crystal, space group, functional, calculated band gap [eV]
SnPdCoTi, I-4m2, DFT-r2SCAN, 0.00
Sc2GeO5, C2/c, GW (G0W0 from r2SCAN), 7.12
Mo14WZr, Cmmm, DFT-r2SCAN, 0.00
FeTaO4 (iron(III) tantalate), Pnc2, r2SCAN+U, 2.72